{"compound": "gas-phase DEA reaction TaOI2 + e⁻ → TaI2⁻ + O", "method": "ωB97M-V//ωB97X-D3(BJ)", "remark": "not checked against measurements; a ground state's spin is unsure", "0 K thermochemical limit for the reaction [eV]": 6.05}
{"compound": "Cl⁺ + Nb + 2e⁻ channel in the electron ionization of gas-phase NbCl", "method": "B2GP-PLYP-D3(BJ)//ωB97X-D3(BJ)", "remark": "not checked against measurements", "0 K thermochemical limit for the reaction [eV]": 17.46}
{"compound": "gas-phase dissociative ionization e⁻ + Rh(EtCp)(CO)2 → Rh(CO)2⁺ + EtCp + 2 e⁻", "method": "PBE0-D3(BJ)//ωB97X-D3(BJ)", "remark": "not checked against measurements; a ground state's spin is unsure", "0 K thermochemical limit for the reaction [eV]": 11.53}
{"compound": "gas-phase EI fragmentation VOCl + e⁻ → [VCl]⁺ + O + 2e⁻", "method": "CCSD(T)//ωB97X-D3(BJ)", "remark": "not checked against measurements; some of this molecule's thresholds have a large triples correction", "0 K thermochemical limit for the reaction [eV]": 14.15}
{"compound": "gas-phase DEA pathway of W(CO)4(PF3) with W(CO)3(PF3)⁻ as the ionic fragment and CO as the neutral fragment", "method": "ωB97M-V//ωB97X-D3(BJ)", "remark": "not checked against measurements", "0 K thermochemical limit for the reaction [eV]": -0.19}
{"compound": "the gas-phase dissociative ionization e⁻ + Sb(SiMe3) → Sb⁺ + SiMe3 + 2 e⁻", "method": "PBE0-D3(BJ)//ωB97X-D3(BJ)", "remark": "not checked against measurements; an atom's spin-orbit lowering may be too small", "0 K thermochemical limit for the reaction [eV]": 11.08}
{"compound": "gas-phase electron-impact reaction e + (CF3)2CHOH → CF3CHCF3⁺ + OH + 2e with rearrangement of the cation", "system": "parent molecule: hexafluoroisopropanol", "method": "r2SCAN-D4//ωB97X-D3(BJ)", "0 K thermochemical limit for the reaction [eV]": 13.17}
{"compound": "the gas-phase dissociative electron attachment e⁻ + MoH2Cl3 → MoH2Cl2 + Cl⁻", "method": "CCSD(T)//ωB97X-D3(BJ)", "remark": "not checked against measurements", "0 K thermochemical limit for the reaction [eV]": -0.22}
{"compound": "gas-phase DEA reaction RuOCl4 + e⁻ → RuCl4⁻ + O", "method": "r2SCAN-D4//ωB97X-D3(BJ)", "remark": "not checked against measurements", "0 K thermochemical limit for the reaction [eV]": -0.37}
{"compound": "gas-phase dissociative electron attachment e⁻ + AcOEt → CH3CHOC(O)CH3⁻ + H", "system": "parent molecule: ethyl acetate", "method": "B2GP-PLYP-D3(BJ)//ωB97X-D3(BJ)", "remark": "not checked against measurements", "0 K thermochemical limit for the reaction [eV]": 3.73}
{"compound": "gas-phase EI fragmentation CoBr(CO) + e⁻ → [Co(CO)]⁺ + Br + 2e⁻", "method": "ωB97M-V//ωB97X-D3(BJ)", "remark": "not checked against measurements", "0 K thermochemical limit for the reaction [eV]": 10.71}
{"compound": "electron-attachment-induced cleavage of vapor-phase TaBr4 into neutral TaBr3 and the atomic bromine anion", "method": "ωB97M-V//ωB97X-D3(BJ)", "remark": "not checked against measurements; a ground state's spin is unsure", "0 K thermochemical limit for the reaction [eV]": 0.49}